DFT results

At the DFT-r2SCAN level, an In atom (bonded to 5 O; to 6 O without the defect; 3.39 Å from the defect) at interstitial H (charge -1; as a hydroxyl; nearest metals Zn at 2.3 Å, Zn at 2.4 Å, Zn at 2.5 Å, Zn at 2.6 Å and In at 2.8 Å) in a-In–Ga–Zn–O with cation ratio In:Ga:Zn = 2:1:3 (remark: such values missed their lab check, which had only other elements; a learned potential made the glass; metals trap two of the electrons, and in HSE06 such forms are almost never as stable as charge +1; includes a lasting rearrangement of the glass) shows a ¹¹⁵In quadrupolar coupling constant C_Q of 231 MHz and an asymmetry ηQ of the quadrupole coupling tensor of 0.57. At the DFT-r2SCAN level, an In atom (neighbours O at 2.05, 2.11, 2.15 and 2.18 Å; H at 1.77 Å; nearest metal Zn at 3.18 Å; 1.77 Å from the defect) at interstitial H (charge -1; as H on metal; nearest metals In at 1.8 Å, In at 2.0 Å, Zn at 2.5 Å, Zn at 2.7 Å and In at 2.9 Å) in amorphous In-Ga-Zn oxide (In:Ga:Zn = 5:1:3) (remark: such values missed their lab check, which had only other elements; a learned potential made the glass; usually not the lowest form at this charge; the sign means little, as η is near 1) shows a ¹¹⁵In quadrupolar coupling constant C_Q of -350 MHz and an asymmetry ηQ of the quadrupole coupling tensor of 0.91. According to LAK on r2SCAN geometries, an In atom (bonded to 5 O; 2.61 Å from the defect) at interstitial H (charge +1; as a hydroxyl; nearest metals Zn at 2.3 Å, Ga at 2.5 Å, In at 2.6 Å, In at 3.4 Å and In at 3.4 Å) in a-In–Ga–Zn–O with cation ratio In:Ga:Zn = 4:1:1 (remark: such values missed their lab check, which had only other elements; a learned potential made the glass; includes a lasting rearrangement of the glass; the sign means little, as η is near 1) has a ¹¹⁵In quadrupolar coupling constant C_Q of -314 MHz. At the LAK on r2SCAN geometries level, an In atom (neighbours O at 2.06, 2.07, 2.29 and 2.39 Å; H at 1.72 Å; nearest metal In at 3.17 Å; 1.72 Å from the defect) at an O vacancy holding two H (charge 0; as two H on metals; the missing O was bonded to 2 In and 1 Ga; nearest metals Ga at 1.9 Å, In at 2.0 Å, In at 2.1 Å, In at 3.4 Å and In at 3.8 Å) in amorphous indium gallium oxide with an atomic In:Ga ratio of 2:1 (remark: such values missed their lab check, which had only other elements; a learned potential made the glass; the structure isn't a minimum in HSE06; includes a lasting rearrangement of the glass) shows a ¹¹⁵In quadrupolar coupling constant C_Q of -416 MHz and an asymmetry ηQ of the quadrupole coupling tensor of 0.70.